Simulation summary

TiNi2Al (P4/mmm) by HSE06 (remark: doubtful: it includes the strain energy of another functional's geometry) -> ΔEf -0.52 eV per atom
Pb4MgS5 (R-3m) by HSE06 -> ΔEf -0.73 eV per atom